Simulation summary

crystal  space group  system  functional  remark  result
wurtzite-type AlN with indium substituted on 8.33% and lanthanum on 8.33% of the cation sites  -  fully relaxed, single Al$_{40}$In$_{4}$La$_{4}$N$_{48}$ SQS  LDA  -  longitudinal acoustic velocity along c (open circuit) 8.92 km/s
Os$_{2}$LuSi$_{2}$  I4/mmm  -  PBEsol + Boltzmann transport  the same calculation in r2SCAN missed its lab check  phonon-limited electrical resistivity along a at 673 K 44.8 μΩ cm; phonon-limited electrical resistivity along c at 673 K 35.6 μΩ cm; phonon-limited electrical resistivity at 673 K, averaged over directions 41.3 μΩ cm
the second intermediate in the aqueous cleavage of the Zr-N bond of ZrF3-NHZr(OH)3 (a cluster model of the oxidised surface of a nitride of Zr) by HF2⁻  -  3 further explicit waters, etchant at 1 mol/L, a path on which the metal first binds the new group; at this point: with the bond whole and a new group other than water on the metal  ωB97M-V/SMD//B3LYP-D4  -  Wiberg bond index (WBI) for the Zr-N bond to the departing group 0.45; IAO net charge q(Zr) of the central atom 1.87 e; IAO atomic charge on the departing N atom -1.00 e
perovskite SrTiO3 with 1 La for Sr and 1 Al for Ti in 4 formula units  -  lowest arrangement found, (001) film at +1% biaxial strain, space group P1, pseudocubic axes a ≤ b  r²SCAN+rVV10  not checked against measurements; for one orientation of the dopants; the cell is polar, so this may be a frozen ferroelectric's response; omits the quantum motion that keeps real SrTiO3 non-polar; includes local shifts around the defects  ionic polarization calculated from formal charges 4.2 μC cm⁻²
diffusion of O along the fcc Rh Σ5 (310)[001] symmetric tilt GB  -  -  RPBE  the same calculation in r2SCAN missed its lab check  interstitial O migration energy along [001] 0.62 eV; interstitial O migration energy along [1-30] 0.61 eV
gaseous AlHCl2  -  name: dichlorohydridoaluminium  ωB97X-D3(BJ)  -  zero-point energy 0.274 eV
Al2Sc  Fd-3m  antisite disorder, long-range order parameter 0.76, where 1 is ordered and 0 random  PBEsol  -  typical nearest-neighbour Sc–Sc separation 3.20 Å; typical shortest Sc–Al distance for each Sc atom 3.03 Å; typical nearest-neighbour Al–Al separation 2.64 Å
SiHN(C(CH3)(NCH3))(CH3) adsorbed on Si-terminated MnP-type RhSi(011) (axes b < a < c)  -  -  optB88-vdW//rev-vdW-DF2  the same calculation in rev-vdW-DF2 missed its lab check  formation energy referenced to gas-phase CH$_{4}$, NH$_{3}$, SiH$_{4}$ and H$_{2}$ 1.58 eV
pristine Mo(110) after an uptake of 3.6 Cl atoms nm⁻²  -  recoil ejection of Cl from the surface, outermost surface Cl, 3-fold coordinated to Mo, one run after a 4.735 eV kick straight out along the normal, lateral cell area 0.84 nm², 0 K  r²SCAN molecular dynamics  -  outward normal displacement of Cl at t = 10.29 fs 0.51 Å; outward normal displacement of Cl at t = 22.45 fs 1.04 Å; outward normal displacement of Cl at t = 36.83 fs 1.57 Å; outward normal displacement of Cl at t = 51.08 fs 2.02 Å; outward normal displacement of Cl at t = 71.48 fs 2.55 Å; outward normal displacement of Cl at t = 95.55 fs 3.08 Å
gaseous SiClBr⁺  -  doublet, cation of: bromochlorosilylene  ωB97X-D3(BJ)  -  net Hirshfeld charge on the Si atom 0.64 e; net Hirshfeld charge on the Cl atom 0.14 e; net Hirshfeld charge on the Br atom 0.22 e; Si Hirshfeld spin population 0.65; Cl Hirshfeld spin population 0.15; Br Hirshfeld spin population 0.20
gas-phase reaction Al(C2H5)2Br → Al(C2H5)Br + C2H5  -  -  CCSD(T)//PBE0-D3(BJ)  not checked against measurements  molar reaction enthalpy at 298 K 320.2 kJ/mol
β-Si$_{3}$N$_{4}$(0001) with 6.0 OH/nm² and 6.0 NH/nm²  -  reaction O-H* + MoCl5 → O-MoCl4* + HCl, supercell area 1.50 nm², p$_{gas}$ = 10 Pa  transition-state theory on rev-vdW-DF2//r²SCAN+rVV10  this method missed its lab check on sticking probabilities; a higher saddle may lie on the way; includes a surface proton's move; the slab has a lower form  log10(r$_{net}$ / s⁻¹) per site at 150 °C, competing reactions neglected -3.9; log10(r$_{net}$ / s⁻¹) per site at 250 °C, competing reactions neglected -2.3; log10(r$_{net}$ / s⁻¹) per site at 350 °C, competing reactions neglected -2.1; log10(r$_{net}$ / s⁻¹) per site at 450 °C, competing reactions neglected -1.8
gaseous AlMe3(OH2)  -  name: aquatrimethylaluminium  ωB97X-D3(BJ)  -  zero-point energy 3.571 eV
WSi$_{2}$  I4/mmm  unsupported 2.97-nm-thick nanosheet with (101) faces, made, 30-atomic-layer slab, both surfaces Si-terminated, unrelaxed spacing of 0.99 Å to the subsurface W layer, T = 300 K, transport along [1-1-1]  r2SCAN  not checked against measurements  Sharvin conductance per unit width 9.36 G₀/nm; ballistic conductance per unit area 0.244 ×10¹⁵ S/m²; ratio of ballistic conductance per cross-sectional area to that of the bulk 1.60; (σ/τ)/(σ/τ)_bulk at equal constant τ 0.759
aqueous reaction HF + C6H15FSi4 (SMILES F[Si]12C[SiH]3C[SiH](C[SiH](C3)C1)C2) → C6H16F2Si4 (SMILES C[SiH]1C[SiH]2C[SiH](C1)C[Si](F)(F)C2)  -  1 M in pure H2O, no dissociation, no explicit solvent waters  DLPNO-CCSD(T)/CBS//B3LYP-D4 plus ωB97M-V/SMD solvation  checked against only a few measurements; the continuum hydrates HF too weakly  Gibbs free energy of reaction at 25 °C -95.2 kJ/mol
step from cyclo[C(CHCH$_{2}$)CHCHCHCH]* and O* (initial state) to cyclo[C(CHCH)CHCHCHCH]* and OH* (final state) on the Ir(211) facet  -  -  rev-vdW-DF2  this method missed its lab check  activation energy E$_{a}$ (reference: reactants adsorbed separately) 1.54 eV